First-principles data

DFT (r2SCAN) predicts that tetragonal Nb2Rh9Ga in #123 has a reflectance (450 nm) of 68 %, a reflectance (550 nm) of 62 %, a reflectance (633 nm) of 64 % and a reflectance (650 nm) of 64 %.
DFT (r2SCAN) gives orthorhombic Pd6In5Ga in #65 a mean Bader charge (Pd) of -0.60 e, a mean Bader charge (In) of 0.61 e and a mean Bader charge (Ga) of 0.54 e.
r2SCAN+rVV10 shifted to the HSE06 gap gives monoclinic CsRhP2S7 in #5 a refractive index at long wavelengths of 2.35, an electronic permittivity of 5.52, a refractive index at 589 nm of 2.51, a birefringence at long wavelengths of 0.260, a birefringence at 589 nm of 0.346 and an onset of direct absorption at 1 per μm of 2.71 eV.
r2SCAN+U+rVV10 gives tetragonal Cs2MnBr5 in #123 a formation energy of -1.52 eV/atom.
DFT (r2SCAN) predicts that orthorhombic Hf5Ti5Si6 in #38 has a nearest neighbours (Ti–Si) of 2.62 Å, a nearest neighbours (Ti–Ti) of 2.62 Å and a nearest neighbours (Hf–Si) of 2.66 Å.
r2SCAN+rVV10 predicts that CoPdSb6 in C2/m has a plasma frequency of 2.42 eV, a rms Fermi velocity of 3.64 ×10⁵ m/s, a resistivity times mean free path of 33.1 ×10⁻¹⁶ Ω m², a lowest plasma frequency of 2.34 eV, a highest plasma frequency of 2.49 eV and a resistivity times mean free path along best axis of 30.9 ×10⁻¹⁶ Ω m².
DFT (r2SCAN) predicts that tetragonal Zr4Cr4Si7 in #139 has a states at the Fermi level of 0.51 per eV per atom.
r2SCAN+rVV10 predicts that Ag3ReCl7 in Cm has a nearest neighbours (Re–Cl) of 2.30 Å and a nearest neighbours (Ag–Cl) of 2.46 Å.